Simulation summary

## α-alumina, calcium–fluorine defect pair (CaAl–FO), charge +1, spin 1/2, about C1 symmetry, nucleus: Ca with 5 O at 2.07 to 2.30 Å and 1 F at 2.10 Å, part of the defect, 4.06 Å from the atom with the most spin
hybrid DFT (HSE06) results
remark: the isotropic part lacks core polarization
isotropic ⁴³Ca hyperfine coupling a: -11.8 MHz
anisotropic ⁴³Ca hyperfine constant b (A∥ = a + 2b): -3.55 MHz

## w-aluminum nitride, calcium–zirconium defect pair (CaAl–ZrAl), charge -1, spin 1/2, about Cs symmetry, nucleus: Ca with 4 N at 2.19 to 2.26 Å, part of the defect, 3.23 Å from the atom with the most spin
hybrid DFT (HSE06) results
remark: the isotropic part lacks core polarization
isotropic ⁴³Ca hyperfine coupling a: 0.90 MHz
anisotropic ⁴³Ca hyperfine constant b (A∥ = a + 2b): -0.71 MHz